Simulation summary

CsCdBiBr6 in P-31c by PBEsol+D3(BJ) (remark: doubtful: it includes the strain energy of another functional's geometry) => E_form -1.39 eV/atom
Zr3Rh2Ga4 in P-6, pressure: 16 GPa by vdW-DF3-opt1 => mean density of states in a window of roughly ±0.2 eV centred on E_F 0.282 states/eV per atom
VNbMoMn in P42/mmc by r²SCAN (remark: doubtful: a missing or small moment may come from starting with too little spin, or none) => mean density of states in a window of roughly ±0.2 eV centred on E_F 0.700 states/eV per atom
BaLaFeTaO6 in I-4, under uniaxial strain of -0.8% in the [100] direction by HSE => largest on-site spin moment 3.661 μB
K2SrPbGe2O7 in P3 by r²SCAN => a 5.793 angstrom, length of lattice vector c 8.078 angstrom, density 4.459 g/cm³, average nearest-neighbor distance 1.977 angstrom
Pd5SnTe2 in I4/mmm, (001)-plane biaxial strain: +2% by rev-vdW-DF2 => V/N 20.2 A^3/atom
Ca4MgCdP2As2 in Cm, (001)-plane biaxial strain: +1%, cell clamped out of plane by HSE => average nearest-neighbor distance 2.742 angstrom, shortest P–X distance (X in the first shell) 2.548 angstrom, largest P–ligand distance in the first coordination shell 2.979 angstrom
La2Ru2Al2C in C2/m by HSE03 => mean density of states in a window of roughly ±0.2 eV centred on E_F 0.485 states/eV per atom
LiFeBr2I2 in C2, (001)-plane biaxial strain: -0.75% by HSE => largest I–ligand distance in the first coordination shell 2.810 angstrom, strain perpendicular to the (001) plane 0.550 %
NbIr2 in Cmcm by GGA-PBEsol => mean density of states in a window of roughly ±0.2 eV centred on E_F 0.852 states/eV per atom
Al2SnTe in I-42d, same cell size and shape as Al2SnSe by LAK => m_h* (harmonic average over directions) 0.246 m0
Li2MgSn in F-43m by r²SCAN => density 3.380 g/cm³, average nearest-neighbor distance 2.925 angstrom, a 6.756 angstrom, average distance from the Sn site to its 8 nearest neighbors 2.925 angstrom